Computed values

crystal; case; method; remark; result
gas-phase reaction ZrMe → Zr + Me; -; ωB97M-V//PBE0-D3(BJ); "not checked against measurements; a ground state's spin is unsure; spin-orbit coupling is treated only roughly"; "bond dissociation energy at 298 K (as an enthalpy) 249.6 kJ mol⁻¹; reaction free energy at 298 K and 1 bar 218 kJ mol⁻¹; reaction free energy at 500 K and 1 bar 196 kJ mol⁻¹; reaction free energy at 700 K and 1 bar 174 kJ mol⁻¹"
the gas-phase reaction Ge(nacnac)2 → Ge(nacnac) + nacnac; nacnac: N,N'-dimethyl-2,4-pentanediiminato; ωB97M(2)//PBE0-D3(BJ); "not checked against measurements; a ground state's spin is unsure"; bond dissociation energy at 298 K (as an enthalpy) 132.5 kJ mol⁻¹
gas-phase reaction Ni(MeCp)2 → Ni(MeCp) + MeCp; -; r2SCAN-D4//PBE0-D3(BJ); not checked against measurements; bond dissociation energy at 298 K (as an enthalpy) 368.6 kJ mol⁻¹
gas-phase reaction La(Me-amd)3 → La(Me-amd)2 + Me-amd; Me-amd: N,N'-dimethylacetamidinato; ωB97M(2)//PBE0-D3(BJ); not checked against measurements; bond dissociation energy at 298 K (as an enthalpy) 450.6 kJ mol⁻¹
gas-phase reaction SnH3(hmds) → SnH3 + hmds; hmds: bis(trimethylsilyl)amido; r2SCAN-D4//PBE0-D3(BJ); not checked against measurements; bond dissociation energy at 298 K (as an enthalpy) 305.1 kJ mol⁻¹
the gas-phase reaction InCp → In + Cp; -; r2SCAN-D4//PBE0-D3(BJ); "not checked against measurements; spin-orbit coupling is treated only roughly"; bond dissociation energy at 298 K (as an enthalpy) 303.6 kJ mol⁻¹
gas-phase reaction ZrCl(OMe)3 → Zr(OMe)3 + Cl; -; r2SCAN-D4//PBE0-D3(BJ); not checked against measurements; bond dissociation energy at 298 K (as an enthalpy) 501.3 kJ mol⁻¹
gas-phase reaction ZnMe(NCO) → ZnMe + NCO; -; PBE0-D3(BJ); not checked against measurements; "bond dissociation energy at 298 K (as an enthalpy) 438.0 kJ mol⁻¹; molar reaction entropy Δ_rS_m at 298 K and 1 bar 146 J/(mol K)"
gas-phase reaction InEtCl2 → InCl2 + Et; -; ωB97M(2)//PBE0-D3(BJ); not checked against measurements; bond dissociation energy at 298 K (as an enthalpy) 249.6 kJ mol⁻¹
gas-phase reaction HfCl(OiPr)3 → HfCl(OiPr)2 + OiPr; -; ωB97M-V//PBE0-D3(BJ); not checked against measurements; "bond dissociation energy at 298 K (as an enthalpy) 505.3 kJ mol⁻¹; reaction free energy at 298 K and 1 bar 449 kJ mol⁻¹; reaction free energy at 500 K and 1 bar 407 kJ mol⁻¹; reaction free energy at 700 K and 1 bar 366 kJ mol⁻¹"
the gas-phase reaction Hf(NMe2)2(OH)2 → Hf(NMe2)2(OH) + OH; -; ωB97M(2)//PBE0-D3(BJ); not checked against measurements; bond dissociation energy at 298 K (as an enthalpy) 547.5 kJ mol⁻¹
gas-phase reaction GeCl2(thf) → GeCl2 + THF; thf: tetrahydrofuran; PBE0-D3(BJ); not checked against measurements; "bond dissociation energy at 298 K (as an enthalpy) 74.2 kJ mol⁻¹; molar reaction entropy Δ_rS_m at 298 K and 1 bar 165 J/(mol K)"